First-principles data

With r2SCAN+rVV10 on rev-vdW-DF2 geometries, we obtain for an ordered monolayer of the alkyne C12H5F17 (R-C≡CH → RCC* + ½ H2, R = 1H,1H,2H,2H-perfluorodecyl) on clean Cu(111) (remark: this kind of calculation missed its lab check) a surface coverage that minimizes the energy per molecule (out of 2.6, 3.04 and 3.64) of 3.04 molecules/nm².

With r2SCAN+rVV10 on rev-vdW-DF2 geometries, we obtain for an ordered monolayer of C6H6O (R-OH → RO* + H*, R = phenyl, H* on a surface anion) on clean alpha-Al2O3 (0001) (remark: this kind of calculation missed its lab check) a surface coverage that minimizes the energy per molecule (out of 2.56, 3.41 and 5.11) of 3.41 molecules/nm².

With BEEF-vdW on rev-vdW-DF2 geometries, we obtain for an ordered monolayer of the carboxylic acid C13H26O2 (R-COOH → RCOO* + ½ H2, R = dodecyl) on clean W(110) (remark: this kind of calculation missed its lab check; at one density or more, a carboxylate has bent over, and binds through its carbon too; at one density or more, a packing with broken molecules is lower, so the layer may not last) a surface coverage that minimizes the energy per molecule (out of 3.54, 4.04 and 4.72) of 4.72 molecules/nm².